DFT results

| Crystal | Symmetry | System | Functional | Remark | Result |
|---|---|---|---|---|---|
| zinc blende GaAs | F4̄3m | Cu_Ga-Si_Ga pair, charge -1, atom: Cu with 4 As at 2.35 to 2.37 Å, part of the defect | r2SCAN ΔSCF | such values missed their lab check, which had only other elements; one k-point can split like atoms by about 0.3 eV | core-level Cu 2p binding-energy shift (relative to Cu on Ga's site at charge -2) 0.29 eV; initial-state part of the Cu 2p shift (relative to Cu on Ga's site at charge -2) 0.29 eV; final-state (screening) part of the Cu 2p shift (relative to Cu on Ga's site at charge -2) 0.00 eV |
| alpha-Al2O3 | R-3c | Mg on Al's site next to interstitial Cu, charge 0, atom: Cu with 6 O at 2.08 Å, 1 Mg at 2.15 Å and 1 Al at 2.19 Å, part of the defect | HSE06 ΔSCF on r2SCAN geometries | such values missed their lab check, which had only other elements | core-level Cu 2p binding-energy shift (relative to Cu on Al's site at charge -2) 2.30 eV |